First-principles data

With r2SCAN+rVV10, we obtain for Pd_{Ta} in Ta₂O₅ (Cmmm, no. 65) (1 in 8) a net magnetic moment of the simulation cell (spin only) of 0.989 Bohr magnetons and a largest single-site spin moment (m_max) of 0.278 Bohr magnetons.